Simulation summary

Q: What does DFT (LDA) give for rhombohedral CGeSn<sub>2</sub> (R3m)?
A: The density of states at the Fermi level is 0.165 states/eV per atom and the mean Fermi velocity is 6.384 10⁵ m/s.

Task: estimate the DFT-r2SCAN result for monoclinic NbTa<sub>5</sub> (P2/m).
Answer: density of states at the Fermi level 1.181 states/eV per atom

Q: What does DFT-r2SCAN give for SnGe (F-43m) (at 4.5 GPa)?
A: The density of states at the Fermi level is 0.003 states/eV per atom.

Task: estimate the DFT (LDA) result for hexagonal IrPd<sub>3</sub> (P-6m2) (external pressure of 2 GPa).
Answer: density of states at the Fermi level 1.758 states/eV per atom

Task: estimate the DFT-r2SCAN result for cubic AgInPdRe (F-43m).
Answer: density of states at the Fermi level 0.337 states/eV per atom, mean Fermi velocity 6.698 10⁵ m/s, spin polarisation near the Fermi level 27.57 % and largest spin moment on one atom 2.081 μB

Task: estimate the DFT-PBE result for Fe2CoNi (P4/mmm) (-1.5% uniaxial strain along [100]).
Answer: density of states at the Fermi level 1.126 states/eV per atom, mean Fermi velocity 3.008 10⁵ m/s, spin polarisation near the Fermi level -35.08 % and largest spin moment on one atom 2.517 μB

Q: What does DFT-PBEsol give for Zr3NiSi4 (Pm) (at 7.5 GPa)?
A: The density of states at the Fermi level is 0.555 states/eV per atom.

Task: estimate the PW91 result for tetragonal CdO<sub>2</sub>Zn (P4/mmm).
Answer: density of states at the Fermi level 0.046 states/eV per atom

Q: What does DFT-PBEsol give for beta-BMn?
A: The density of states at the Fermi level is 0.595 states/eV per atom, the spin polarisation near the Fermi level is 34.54 % and the largest spin moment on one atom is 1.693 μB.

Q: What does DFT-r2SCAN give for Ta2NbC3 (P-3m1)?
A: The density of states at the Fermi level is 0.275 states/eV per atom.

Q: What does DFT-PBE give for orthorhombic HfNZr (Cmmm) ((100)-plane biaxial strain: -1.6%)?
A: The density of states at the Fermi level is 0.459 states/eV per atom and the mean in-plane stress, positive in tension is -6.898 GPa.

Q: What does DFT-PBE give for gamma-MoC (P-6m2)?
A: The density of states at the Fermi level is 0.208 states/eV per atom and the mean Fermi velocity is 5.636 10⁵ m/s.

Task: estimate the DFT (LDA) result for trigonal Ga<sub>2</sub>PSb (P3m1).
Answer: density of states at the Fermi level 0.067 states/eV per atom

Task: estimate the WC result for hexagonal MnS (P6<sub>3</sub>/mmc) (+2.25% shear, axes [1-100] and [0001]).
Answer: density of states at the Fermi level 0.096 states/eV per atom, largest spin moment on one atom 3.674 μB, energy relative to the unstrained cell 1.115 meV/atom and shear stress 1.031 GPa
As measured, unstrained MnS (α, Fm-3m) has an ordered moment of 5 μB (for Mn, 4.2 K).

Task: estimate the DFT-PBEsol result for fluorite-type CoSi2 (Fm-3m).
Answer: density of states at the Fermi level 0.338 states/eV per atom and mean Fermi velocity 7.621 10⁵ m/s

Task: estimate the DFT-PBE result for Nb (Im-3m).
Answer: density of states at the Fermi level 1.555 states/eV per atom and mean Fermi velocity 5.787 10⁵ m/s